According to RPBE//r2SCAN+rVV10, the reaction Si2H6(g) → Si2H5* + H* (dissociative adsorption) at the two atoms of one dimer (bare Si and bare Si) on clean silicon (001) 2×1 surface with one antimony atom in the nearest like top-layer site not bonded to the site (2.36 nm² cell) (remark: r2SCAN+rVV10 missed its lab check on barriers) has an activation barrier (from the adsorbed state) of 0.23 eV, a transition-state energy (relative to the separated reactants) of 0.33 eV, a reverse barrier of 2.00 eV and an overall barrier (largest rise from any state to a later one) of 0.33 eV.
At the optB88-vdW//rev-vdW-DF2 level, SiO surface species on an WSi2(112) slab (tetragonal, Si-terminated) (remark: the same calculation in rev-vdW-DF2 missed its lab check) shows an adsorption energy (negative if bound) of -2.32 eV and a formation energy (against H2O(g), SiH4(g) and H2(g)) of -1.09 eV.
According to ωB97X-D3(BJ), the transition state of the gas-phase ligand exchange Mo(CH2CHCH2)Cp(CO)2 + AlH3 → MoHCp(CO)2 + AlH2(CH2CHCH2) (singlet path, step 1 of 2) has a Al-C distance (bond that the reaction forms) of 2.16 Å and a Al-C Mayer bond order (bond that the reaction forms) of 0.55.
According to PBE0-D3(BJ)//ωB97X-D3(BJ), the gas-phase dissociative ionization e⁻ + RuH(CO)4 → Ru(CO)4 + H⁺ + 2 e⁻ (remark: not checked against measurements) has a thermochemical threshold energy at 0 K of 15.93 eV.
According to harmonic transition-state theory on RPBE//rev-vdW-DF2, dissociation of adsorbed SiBrCl3 into SiBrCl2* and Cl* on Si-terminated Mo3Si(110) (remark: an adsorbed state has a lower form, perhaps behind a barrier; DFT didn't follow the whole path; the reactant is unbound in this method, so this means little) has a log10 of the forward rate constant in s⁻¹ (200 °C) of 7.8, a log10 of the forward rate constant in s⁻¹ (300 °C) of 8.6 and a log10 of the forward rate constant in s⁻¹ (400 °C) of 9.1.
At the r2SCAN+rVV10 level, a slab model of the orthorhombic Pca21 HfO2 (111) surface (free-standing, 5 cation layers) (polar axis c, with 3 HCl taken up on each face per 45 Å² cell) (remark: not checked against measurements) shows a mean bond length of O bound to 4 cations (at the polarization's negative face) of 2.20 Å, a mean Bader charge of O bound to 4 cations (at the polarization's negative face) of -1.33 e, a mean bond length of OH bound to 2 cations (at the polarization's negative face) of 2.09 Å, a mean Bader charge of OH bound to 2 cations (at the polarization's negative face) of -0.67 e, a mean bond length of H2O bound to 1 cation (at the polarization's negative face) of 2.18 Å and a mean Bader charge of H2O bound to 1 cation (at the polarization's negative face) of 0.02 e.
At the r2SCAN+rVV10 + spin-orbit coupling level, an adatom of Ge on free-standing monolayer 2H-MoS2 (remark: such values missed their lab check) shows a transition level above valence band (0/-1) of 2.27 eV, a transition level below conduction band (0/-1) of -0.54 eV and a transition level relative to the vacuum level (0/-1) of -3.85 eV.
According to HSE06 on r2SCAN+rVV10 geometries, polar orthorhombic (Pca21) Hf0.5Zr0.5O2 with Ce on 6.25% of the cation sites ((111) film at +1% biaxial strain, one quasi-random Hf15Zr15Ce2O64 cell, uniform polarization reversal through the tetragonal structure) has a calculated band gap (at the transition state) of 4.12 eV.
At the transition-state theory on r2SCAN+rVV10 level, (1-ethyl-1,4-cyclohexadiene)(ethylbenzene)ruthenium adsorbed on a full inhibitor layer of butanethiol (bound by BuSH → C4H9S* + ½ H2; 5.7 per nm²), less one molecule per cell, on clean Ru(0001) (1.57 nm² cell) (remark: not checked against measurements; with estimated vibrations) shows a Arrhenius activation energy of molecular desorption (250 °C) of 0.69 eV, a log10 of the prefactor of molecular desorption in s⁻¹ (250 °C) of 19.1, a log10 of the rate constant of molecular desorption in s⁻¹ (150 °C) of 10.8 and a log10 of the rate constant of molecular desorption in s⁻¹ (250 °C) of 12.4.
According to r2SCAN meta-GGA, an In atom (bonded to 5 O; 3.97 Å from the defect) at an O vacancy holding one H (charge -1; as H on metal; the missing O was bonded to 1 In, 1 Ga and 2 Zn; nearest metals In at 1.8 Å, Zn at 2.0 Å, Zn at 2.3 Å, Ga at 2.7 Å and Ga at 3.5 Å) in amorphous In-Ga-Zn oxide (In:Ga:Zn = 2:1:1) (remark: such values missed their lab check, which had only other elements; a learned potential made the glass; it may ionize in a larger cell; metals trap two of the electrons, and in HSE06 such forms are almost never as stable as charge +1) has a quadrupole coupling C_Q of ¹¹⁵In of -284 MHz and a field-gradient asymmetry η of 0.65.
At the ωB97M(2)//PBE0-D3(BJ) level, the gas-phase reaction Ta(CH3O)5 → Ta(CH3O)4 + CH3O (remark: not checked against measurements) shows a reaction enthalpy at 298 K of 434.0 kJ/mol.
At the HSE06 hybrid DFT level, an O vacancy with added Se near the interface of amorphous Al2O3 on amorphous InGaZnO4 (0.6 Å into the amorphous Al2O3 from interface 1) (remark: one site in one model) shows a net spin moment (charge state +3) of 1 μB, a length of the Se atom's shortest bond, to O (charge state +3) of 1.821 Å, an intrinsic atomic orbital (IAO) charge of the Se atom (charge state +3) of 0.61 e and a largest Hirshfeld spin of one atom, on Se (charge state +3) of 0.59 μB.
According to HSE06 hybrid DFT, interstitial H in amorphous In-Ga-Zn-O with an In:Ga:Zn atomic ratio of 2:2:1 (mean over 3 sites with 3 In around the hydroxyl's O, Fermi level at the conduction band minimum, against ½H2) (remark: a learned potential made the glass; not checked against measurements) has a formation energy (charge +1) of -0.69 eV.
At the r2SCAN + Boltzmann transport with a constant mean free path level, Ba3Ir4Ge16 in I4/mmm (r2SCAN structure) (remark: this method missed its lab check; a component's sign depends on the scattering that is assumed; the bands' parts of the mean Hall coefficient nearly cancel, so unequal scattering could change even its sign) shows an ordinary weak-field Hall coefficient at 295 K (negative if electron-like) (field along a) of 2.38 ×10⁻¹⁰ m³/C, an ordinary weak-field Hall coefficient at 295 K (negative if electron-like) (field along c) of -1.79 ×10⁻¹⁰ m³/C and an ordinary weak-field Hall coefficient at 295 K (negative if electron-like) (averaged over directions) of 0.987 ×10⁻¹⁰ m³/C.
At the r2SCAN-D4//ωB97X-D3(BJ) level, the reactant complex of the gas-phase reaction MoOF4 + Si(OH)3(Si(OH)3) → MoO(Si(OH)3)F3 + SiF(OH)3 (singlet; second reactant: a molecular model of an oxygen vacancy, which is an Si-Si bond; surface modeled: silica) (remark: not checked against measurements) shows an enthalpy at 298 K relative to the separated reactants of -82.1 kJ/mol.
According to HSE06 on r2SCAN+rVV10 geometries, a free-standing (110) film of 6 cation layers cut from tetragonal (P42/nmc) ZrO2 (indexed on a 3.6 × 3.6 × 5.2 Å cell, at +1.5% biaxial strain, bare, held to its symmetry) (remark: this method missed its lab check; keeps its phase only while its symmetry is held; the k-mesh can miss a band edge) has an ionisation energy (from the bulk band edge, mean of both faces) of 8.69 eV.
According to ωB97M-V//r2SCAN+rVV10, the reaction GaCl(g) + NH2* → NH(GaHCl)* (insertion in a surface bond) at a surface Ga atom on otherwise H-covered GaN(0001) (H on three top atoms in four, a neighbouring Ga bears H, 1.05 nm² cell) (remark: not checked against measurements; the surface rearranged as it relaxed) has an activation barrier (from the adsorbed state) of 3.27 eV, a transition-state energy (relative to the separated reactants) of 1.33 eV and a reverse barrier of 2.00 eV.
At the binary-encounter-Bethe (BEB) theory on Hartree-Fock orbitals with an ωB97M-V threshold level, gaseous NbF5(C2H4) (name: (ethylene)pentafluoroniobium) (remark: not checked against measurements; Hartree-Fock's electronic state may differ from DFT's) shows an electron-impact ionization rate coefficient (Maxwellian electrons, kT = 2 eV) of 5e-17 m³/s, an electron-impact ionization rate coefficient (Maxwellian electrons, kT = 3 eV) of 6.3e-16 m³/s, an electron-impact ionization rate coefficient (Maxwellian electrons, kT = 5 eV) of 6.4e-15 m³/s and an electron-impact ionization rate coefficient (Maxwellian electrons, kT = 10 eV) of 5e-14 m³/s.
According to rev-vdW-DF2, the band of the bend of OH bonded to two Al (the lower in wavenumber of 2 such; 2 modes per cell) at the reacting site before the step O-H* + Hf(OMe)4 → O-Hf(OMe)3* + MeOH on hydroxylated α-Al2O3(0001) (15.3 bridging OH/nm²) (1.4 nm² cell) (remark: not checked against measurements; less sure, as it couples to atoms that were held) has an infrared intensity (per cell, field normal to the surface) of 3.4 km/mol.
At the r2SCAN on HSE06 geometries level, a nitrogen–vacancy defect pair (N_O–Va_Ga) in monoclinic gallium oxide (charge +3, spin 1/2, on the Ga site with 4 O at a mean 1.84 Å and the O site with 3 Ga at a mean 1.91 Å, about Cs symmetry, nucleus: O with 1 N at 1.33 Å and 1 Ga at 1.98 Å, 1.33 Å from the atom with the most spin, mean of 2 alike) (remark: in a test radical the isotropic part was over 25% off the all-electron value) shows an isotropic ¹⁷O hyperfine coupling a of -36.2 MHz and an axial ¹⁷O hyperfine coupling b (A∥ = a + 2b) of -30.2 MHz.
At the ωB97X-D3(BJ) level, gaseous GeCl3⁺ (singlet, cation of: trichlorogermyl radical) shows a harmonic wavenumber (mode 1 of 6 in ascending order) of 147 cm-1, a harmonic wavenumber (mode 2 of 6 in ascending order) of 147 cm-1, a harmonic wavenumber (mode 3 of 6 in ascending order) of 156 cm-1, a harmonic wavenumber (mode 4 of 6 in ascending order) of 449 cm-1, a harmonic wavenumber (mode 5 of 6 in ascending order) of 565 cm-1 and a harmonic wavenumber (mode 6 of 6 in ascending order) of 565 cm-1.
At the r2SCAN meta-GGA level, an In atom (bonded to 5 O; 3.17 Å from the defect) at interstitial H (charge -1; as a hydroxyl; nearest metals In at 2.5 Å, In at 2.5 Å, In at 2.6 Å, In at 2.8 Å and In at 2.8 Å) in amorphous In2O3 (remark: such values missed their lab check, which had only other elements; a learned potential made the glass; it may ionize in a larger cell; metals trap two of the electrons, and in HSE06 such forms are almost never as stable as charge +1; includes a lasting rearrangement of the glass) shows a quadrupole coupling C_Q of ¹¹⁵In of 155 MHz and a field-gradient asymmetry η of 0.61.
At the r2SCAN + spin-orbit coupling + Boltzmann transport level, D022 TaNi3 in I4/mmm (remark: the same calculation in r2SCAN missed its lab check) shows an electron mean free path at 295 K, as ρλ over the phonon-limited resistivity (along a) of 14.4 nm, an electron mean free path at 295 K, as ρλ over the phonon-limited resistivity (along c) of 12.7 nm, a current-weighted electron mean free path at 295 K (along a) of 14.9 nm and a current-weighted electron mean free path at 295 K (along c) of 13.9 nm.
At the HSE06-D3(BJ)//r2SCAN+rVV10 level, Mo(C6H6)2 adsorbed on a full inhibitor layer of (dimethylamino)trimethylsilane (bound by SiMe3(NMe2) + H* → SiC3H9* + C2H7N; 2.8 per nm²), less one molecule per cell, on a-SiO2 slab with 4.1 surface OH per nm² (1.45 nm² cell) (remark: not checked against measurements; a structure isn't fully relaxed; one patch of a glass that a learned potential made; the slab has a lower form) shows a molecular adsorption energy (negative if bound) of -0.79 eV.
At the LAK level, aluminum on hafnium's site in a stack of monoclinic HfO2(001) sandwiched between Ti3AlC(001) electrodes (5.2 Å from the electrode's outer plane at interface 1, in the monoclinic HfO2, at a site bonded to 7 O, 7.5×10¹³ per cm²) (remark: one site in one model; not checked against measurements) shows a formation energy at the electrode's Fermi level (against fcc Al and hcp Hf) of 1.36 eV.
At the r2SCAN-D4//ωB97X-D3(BJ) level, the unimolecular decomposition of NiHI(g) to NiH(g) and I(g) (remark: not checked against measurements; an electronic state is unsure) shows a bond dissociation energy at 0 K of 2.58 eV.
At the harmonic transition-state theory on r2SCAN+rVV10//rev-vdW-DF2 level, SiCl2OH* dissociation to SiClOH* + Cl* over the Ru/Si-terminated CsCl-type RuSi(110) slab (remark: the same calculation in rev-vdW-DF2 missed its lab check on barriers) shows a log10 of the forward rate constant in s⁻¹ (200 °C) of 5.7, a log10 of the forward rate constant in s⁻¹ (300 °C) of 7.0, a log10 of the forward rate constant in s⁻¹ (400 °C) of 8.0 and a log10 of the backward rate constant in s⁻¹ (300 °C, per site at unit coverages) of 10.6.
At the HSE06 on r2SCAN+rVV10 geometries level, tetragonal (P42/nmc) Hf0.5Zr0.5O2 with Y on 6.25% of the cation sites and compensating vacancies on 1.56% of the O sites (clamped to the polar phase's (001) plane at -2% biaxial strain, in its own lowest orientation, one quasi-random Hf15Zr15Y2O63 cell) (remark: not checked against measurements) shows a calculated band gap (counting any defect levels) of 5.70 eV.
According to PBE0-D3(BJ)//ωB97X-D3(BJ), gaseous ZnMe(NEtMe) (name: (ethylmethylamido)(methyl)zinc) (remark: not checked against measurements; the ion is at best metastable) has an adiabatic electron affinity of -0.30 eV and an anion vertical detachment energy of 0.67 eV.
At the DFT (PBEsol) level, polar orthorhombic (Pca21) HfO2 with Er on 12.5% of the cation sites and compensating vacancies on 3.12% of the O sites (stress-free, one quasi-random Hf28Er4O62 cell) (remark: not checked against measurements) shows a mean optical permittivity of 4.99.
According to HSE06 on r2SCAN geometries, a Ga atom (neighbours O at 1.79, 1.83, 1.89 and 1.89 Å; nearest metal Ga at 3.00 Å; 4.53 Å from the defect) at an O vacancy holding one H (charge 0; as H on metal; the missing O was bonded to 2 Ga and 1 Zn; nearest metals Ga at 1.8 Å, Ga at 2.0 Å, Zn at 2.4 Å, Ga at 3.1 Å and Ga at 3.1 Å) in a-GaZnO (Ga:Zn = 5:1) (remark: not checked against measurements; a learned potential made the glass; this method's Ga and In couplings were 30 to 70% too small in two measured radicals; the isotropic part lacks core polarization; this form is never the stable one in HSE06) has an isotropic ⁶⁹Ga hyperfine coupling of 52.6 MHz, a principal ⁶⁹Ga hyperfine value (smallest in size) of 48.9 MHz, a principal ⁶⁹Ga hyperfine value (middle in size) of 49.5 MHz and a principal ⁶⁹Ga hyperfine value (largest in size) of 59.3 MHz.
At the DD-r2SCAN + one-dimensional multiphonon theory with HSE06 coupling level, an aluminum–gold defect pair (Al_Si–Au_Si) in silicon (net spin 1 μB at charge +1 and 2 μB at charge 0) (remark: the spin is unsure; from an extrapolated curve; such values missed their lab check badly, and real capture can be far faster) shows a direct multiphonon capture cross-section at 300 K (hole capture at charge 0) of 1e-14 cm².